Simulation summary

Al2BAs3 (1 0 0) (#119) (3.8 Å film) was studied in SCAN+rVV10, where its electron affinity equals 3.85 eV.
Within DFT-LDA, a (010) film of HgGa2Se2 (about 9 Å thick ({11-20} on the underlying hexagonal axes)) is found to have an electron affinity of 4.36 eV.
YCuS2 (11-20) (#156) (5.8 Å film) was studied in r²SCAN, where its electron affinity equals 3.08 eV.
Within HISS, Sr2MgBi2 (1 1 0) (#36) (4.7 Å film) is found to have an electron affinity of 2.59 eV.
A sheet of ordered Sb2S0.5Te2.5 was studied in r²SCAN, where its electron affinity equals 4.29 eV.
Within GGA-PBEsol, the (11-20) surface of NaNdSe2 (R-3m) (4.2 Å film) is found to have an electron affinity of 4.17 eV.
Within MGGAC, ordered In0.5Ga0.5Te (1 0 1) (#140) (13.0 Å film) is found to have an electron affinity of 4.07 eV.
SnGe4S2Te3 (11-20) (#160) (6.1 Å film) was studied in DFT-LDA, where its electron affinity equals 4.36 eV.
The (100) surface of BaS3 (Aea2) (10.3 Å film) was studied in r²SCAN, where its electron affinity equals 3.04 eV.
The (1 0 0) surface plane of zirconium(IV) sulfide (ZrS2) (#11) (14.4 Å film) was studied in GGA-PBEsol, where its electron affinity equals 5.03 eV.
Within r²SCAN, KMnVF6 (11-20) (#149) (5.5 Å film) is found to have an electron affinity of 2.91 eV.
The (11-20) surface of KIrF6 (R-3m) (11.4 Å film) was studied in HISS, where its electron affinity equals 7.00 eV.
Within GGA-PBEsol, Sr4Bi2O (1 0 0) (#107) (9.9 Å film) is found to have an electron affinity of 2.55 eV.
Within TASK, Ba2Se3 (0 1 0) (#2) (19.6 Å film) is found to have an electron affinity of 1.04 eV.
A sheet of ZrP2O6F2 (#164) (3 layers) was studied in HSE06+D3, where its electron affinity equals 3.12 eV.
Within r2SCAN+D3(BJ), the (1 1 0) surface plane of cadmium germanium nitride (CdGeN2) (#122) (8.6 Å film) is found to have an electron affinity of 4.53 eV.
Within EV93, Cd4HgSTe4 (11-20) (#160) (6.8 Å film) is found to have an electron affinity of 3.43 eV.
The (0 0 1) surface plane of thallium manganese chloride (TlMnCl3) (#62) (21.7 Å film) was studied in GGA-PBEsol, where its electron affinity equals 3.74 eV.
Mg2AgGaSe4 (1 0 0) (#121) (14.9 Å film) was studied in r2SCAN+rVV10, where its electron affinity equals 4.73 eV.
Within r²SCAN, the (0 0 1) surface plane of bismuth indate (BiInO3) (#62) (11.2 Å film) is found to have an electron affinity of 2.65 eV.
Cs2CaF4 (0 0 1) (#139) (22.1 Å film) was studied in DFT-LDA, where its electron affinity equals 0.75 eV.
Within r²SCAN, the (0 0 1) surface plane of tin sesquiselenide (Sn2Se3) (#62) (7.1 Å film) is found to have an electron affinity of 4.69 eV.
Within r²SCAN, Rb3CoH6 (1 1 0) (#225) (11.9 Å film) is found to have an electron affinity of 1.12 eV.
Within r2SCAN+rVV10, the (1 0 0) surface plane of nickel selenite (NiSeO3) (#62) (11.7 Å film) (remark: not the ground state) is found to have an electron affinity of 5.39 eV.